DFT results

formula & case & functional & remark & result \\
\hline
chlorinated α-Al2O3(0001), 5.1 Cl (terminal) and 5.1 OH (bridging) per square nanometre & reaction O-H* + BCl3 → O-BCl2* + HCl (first ligand exchange), 1.37 nm² supercell & RPBE//r2SCAN+rVV10 & r2SCAN+rVV10 missed its lab check on barriers & intrinsic activation energy (adsorbed state to transition state) 2.74 eV; TS energy relative to isolated reactants 2.85 eV; overall Ea (max. rise from any state to a later state, incl. desorption) 2.85 eV \\
α-cristobalite SiO2(101) with 4.9 single silanols per nm² & band of the antisymmetric N-C stretch of CH3 bonded to N (mixed with the rock of CH3 bonded to N; the lower in wavenumber of 2 such; one mode per cell) at the reacting site before the step O-Hf(C5H5)(NMe2)2* → O-HfH(C5H5)(NMe2)* + MeN=CH2 (earlier: HfCp(NMe2)3 binds at O-H and loses NMe2 as HNMe2), 1.6 nm² cell & rev-vdW-DF2 & not checked against measurements & integrated IR absorption intensity per cell, polarised along the surface normal 0.7 km/mol \\
pristine rutile TiO2(110) & surface Ti atom (bonded to 5 O, and to Cl of the adsorbate; 1.0 Å below the adsorbate-free surface's top heavy atom) beside reacted SiMe3Cl (split into C3H9Si (on O) and Cl (on Ti)), at a coverage of 0.87/nm² & r2SCAN ΔSCF on r2SCAN+rVV10 geometries & its lab check passed, but had no case like this; its calibration, in a metal, may not carry over; other products may be lower; less sure, as electrons probably drifted into a level that the hole pulls down; less sure for a transition metal in a compound & binding energy Eb of the titanium 2p3/2 level with respect to the vacuum level of the surface without adsorbates (calibrated to one measured line) 463.95 eV \\
single Co impurity in organosilicate low-k glass (SiCOH) with one methyl group for each three Si & q = -1, EF = Eg/2 above the VBM, average of the lowest-energy sites of all cells & HSE06 on r2SCAN geometries & not checked against measurements; the glass is a bond-switching model & solution energy relative to a free cobalt atom 1.58 eV \\
bare Cu(111) & Mo atom (in Cl2MoO; bonded to O and 2 Cl, and to 4 Cu of the surface) of the adsorbed product of the step MoO2Cl2 → MoOCl2* + O*, coverage 1.14 per nm² & r2SCAN ΔSCF on r2SCAN+rVV10 geometries & its lab check passed, but had no case like this; not fully relaxed in its magnetic state; its calibration, in a metal, may not carry over; the product may have lower forms; less sure for a transition metal in a compound & BE(Mo 3d5/2) relative to the Fermi edge with single-line experimental calibration 228.93 eV \\
amorphous Ga-Zn oxide (Ga:Zn = 1:2) & O atom (neighbours Zn at 1.90 Å (which has 4 O), Zn at 1.98 Å (4 O), Zn at 1.98 Å (4 O), Zn at 2.03 Å (4 O)), defect-free, quenched sample 4, 1 eV broadening, energy scale calibrated to ZnO's measured peak & r2SCAN with a full core hole & not checked against measurements; a learned potential made the glass & oxygen K-edge photoabsorption cross section at peak 1 of 3 1.16 Mb; O K-edge XANES peak height (absolute cross section, 2nd of 3 peaks) 0.47 Mb; maximum cross-section of the 3rd of 3 peaks in the O K-edge absorption spectrum 0.36 Mb \\
3C-SiC & magnesium dopant on a silicon site, 3C polytype, charge -1, spin 1/2, about C3v symmetry, nucleus: Si with 4 C at 1.82 to 1.90 Å, 3.78 Å from the atom with the most spin, mean of 6 alike & DD-PBE0 on HSE06 geometries & - & atomic spin population (Voronoi partitioning) -0.001 electrons \\
a-In-Zn-O (cation ratio In:Zn = 1:2) & O atom (bonded to 1 In and 3 Zn; 3.37 Å from the defect) at an O vacancy holding one H (charge +1; as H on metal; the missing O was bonded to 1 In and 3 Zn; nearest metals Zn at 1.9 Å, Zn at 2.0 Å, In at 2.3 Å, Zn at 2.6 Å and Zn at 3.4 Å) & r2SCAN & such values missed their lab check; a learned potential made the glass & ¹⁷O QCC (C_Q) -1.88 MHz; asymmetry ηQ of the quadrupole coupling tensor 0.79 \\
orthorhombic antipolar Hf0.5Zr0.5O2 (space group No. 61, Pbca) containing beryllium on 3.12% of its cation sites and charge-balancing oxygen vacancies on 1.56% of its O sites & epitaxially strained to the (001) plane of the polar phase at -2% biaxial strain, in its own lowest-energy orientation, single Zr16Hf15BeO63 SQS & r2SCAN+rVV10 & - & volume/cation 33.32 Å^3; average biaxial film stress σf (compressive negative) 0.2 GPa \\
tetragonal polymorph of ZrO2 (P42/nmc) with 3.12% of its cation sites taken by Al and 3.12% by V & relaxed lattice parameters and positions (zero stress), one Zr30AlVO64 SQS, no configurational averaging & r2SCAN+rVV10 & - & average transverse effective charge Z*T of Al 3.30 e; average transverse effective charge Z*T of Zr 5.44 e; average transverse effective charge Z*T of V 4.93 e; average transverse effective charge Z*T of O -2.68 e \\
amorphous Ga2O3 & H atom (neighbours Ga at 1.62 Å (which has 3 O), Ga at 1.92 Å (4 O); nearest O at 2.38 and 2.64 Å) at an O vacancy holding one H (charge +1; as H on metal; the missing O was bonded to 3 Ga; nearest metals Ga at 1.9 Å, Ga at 2.0 Å, Ga at 2.4 Å, Ga at 2.8 Å and Ga at 3.6 Å) & r2SCAN & such values missed their lab check, which had only other elements; a learned potential made the glass & electric quadrupole coupling constant C_Q of the ²H nucleus 0.071 MHz; asymmetry ηQ of the quadrupole coupling tensor 0.25 \\
a-In-Ga-O (cation ratio In:Ga = 2:1) & O atom (bonded to 3 In and 1 Ga; 3.50 Å from the defect) at interstitial H (charge -1; as a hydroxyl; nearest metals In at 2.4 Å, Ga at 2.4 Å, In at 2.6 Å, In at 2.6 Å and In at 3.1 Å) & r2SCAN & such values missed their lab check; a learned potential made the glass; metals trap two of the electrons, and in HSE06 such forms are almost never as stable as charge +1; includes a lasting rearrangement of the glass & ¹⁷O QCC (C_Q) 1.85 MHz; asymmetry ηQ of the quadrupole coupling tensor 0.12 \\
metathesis reaction VCl4 + AlH(CH3)2 → VHCl3 + Al(CH3)2Cl in the gas phase & - & r2SCAN-D4//ωB97X-D3(BJ) & not checked against measurements & enthalpy change of the reaction at 298 K -26.9 kJ mol⁻¹ \\
metathesis reaction WH3(O)Cl + AlH3 → WH4(O) + AlH2Cl in the gas phase & - & PBE0-D3(BJ)//ωB97X-D3(BJ) & not checked against measurements & enthalpy change of the reaction at 298 K 33.1 kJ mol⁻¹ \\
ZrF4(-111) in the β phase & reaction ZrI3* + F* + SiI4(g) → ZrI4* + SiFI3(g) at a top Zr atom (originally bonded to 6 F), 1.80 nm² surface cell & HSE06-D3(BJ)//r2SCAN+rVV10 & not checked against measurements & ligand uptake energy (negative = exothermic) 0.57 eV \\
monolayer H-MoTe2 on a monolayer of polar CuGaP2Se6 & √3×√3 on 1×1 cells, rotated by 30°, the polar layer strained to fit, the polar layer's dipole away from H-MoTe2, which lies on its side without the Cu & r2SCAN+rVV10 & not checked against measurements; the polarity is only the starting one, as the polar layer doesn't keep both & binding energy per area between adjacent layers 20.13 meV/Å^2; spacing of the atomic planes bounding the van der Waals gap 3.450 Å; out-of-plane electrostatic potential difference Δφ, vacuum above minus below -0.071 V; electron transfer from the polar layer to H-MoTe2 1.30 ×10¹² cm⁻² \\
H/Si(110) (1 ML, on-top sites) & ordered monolayer of the alkyne C12H5F17 (Si-H* + R-C≡CH → Si-CH=CHR*, R = 1H,1H,2H,2H-perfluorodecyl), 3.19 molecules/nm², 2 per cell & BEEF-vdW on rev-vdW-DF2 geometries & not checked against measurements & reaction energy per molecule relative to the uncoated surface and gas-phase molecules (negative = favorable) -2.68 eV \\
wurtzite AlN & lithium–beryllium defect pair (Li_Al–Be_Al), lowest-energy structure taken separately for each charge & HSE06 & the spin is unsure; not checked against measurements & lowest eigenvalue of the elastic dipole tensor in charge state 0 (positive for lattice expansion) -1.2 eV; middle principal value of the elastic dipole tensor Pij at q = 0 (positive = expands the crystal) 0.5 eV; P1 in the 0 charge state (elastic dipole principal values ordered P1 ≥ P2 ≥ P3, positive for dilatation of the crystal) 1.7 eV \\
SiH3-SiH3 as a silicon cluster model, Si-Si bond oxidized by H2O2(aq) & 2 extra explicit H2O, [etchant] = 1 M, multistep oxidation pathway & ωB97M-V/SMD//B3LYP-D4 & this method missed its lab check & gas-phase electronic term ΔE‡_gas of the Gibbs energy of activation at 25 °C 128.1 kJ mol⁻¹; solvation contribution to the Gibbs free energy of activation (implicit solvent, 25 °C) -51.5 kJ mol⁻¹; ZPE contribution to ΔG‡ at 25 °C 0.6 kJ mol⁻¹; thermal enthalpy component of the free energy barrier at 25 °C 2.0 kJ mol⁻¹; contribution of the entropy of activation to ΔG‡ at 25 °C (−TΔS‡) 38.8 kJ mol⁻¹ \\
clean Pd(111) & surface Pd atom (bonded to 9 Pd, and to I of the adsorbate; level with the adsorbate-free surface's top heavy atom; one of 6 alike) beside reacted SiH2I2 (split into SiH (on Pd), H (on Pd) and 2 × I (on Pd)), at a coverage of 0.95/nm² & RPBE ΔSCF on r2SCAN+rVV10 geometries & its lab check passed, but had no case like this; other products may be lower & BE(Pd 3d5/2) relative to the Fermi edge with single-line experimental calibration 335.09 eV; Pd 3d5/2 BE shift from the substrate signal 0.00 eV \\
2H-MoS2 & tungsten–oxygen defect pair (W_Mo–O_S), 2H polytype, at the measured lattice, charge 0, atom: W with 1 O at 2.05 Å and 5 S at 2.39 to 2.41 Å, part of the defect & HSE06 ΔSCF on r2SCAN geometries & such values missed their lab check, which had only other elements & ΔEB(W 4f) relative to W_Mo (q = 0) 0.28 eV \\
a free-standing (001) film of 6 cation layers cut from monoclinic (P21/c) Hf0.5Zr0.5O2 & Hf and Zr in alternate planes, 2×1 cell, bare, doped with 1 La for Hf and 1 F for O per 53 Å² cell, dopants in the middle layers & r2SCAN+rVV10 & not checked against measurements; the k-mesh can miss a band edge & IP at the higher-vacuum-level face (pre-doping) 7.79 eV; ionization energy of the face with the lower pre-doping vacuum level 7.35 eV; EA on the side with the higher vacuum level before dopant incorporation 3.80 eV; electron affinity at the face with the lower vacuum level before doping 3.36 eV; calculated energy band gap (counting any surface states) 4.0 eV \\
Re diffusion along the symmetric tilt grain boundary of hcp Ru with boundary plane (10-12) and tilt axis [1-210] & - & r2SCAN & this method missed its lab check & substitutional Re energy relative to the most stable Re site there 0.00 eV; energy of substitutional Re paired with an Ru-site vacancy, relative to the lowest-energy Re state there 1.55 eV \\
hexagonal La2O3 & zirconium–aluminum defect pair (Zr_La–Al_La), charge state -1 & r2SCAN & such values missed their lab check & mean initial-state O 1s binding energy shift of 2 atoms at 4.1 Å from the defect centre, relative to the pristine crystal -0.41 eV; initial-state chemical shift of the oxygen 1s binding energy for one atom 5.3 Å from the centre of the defect, referenced to the perfect lattice -0.30 eV \\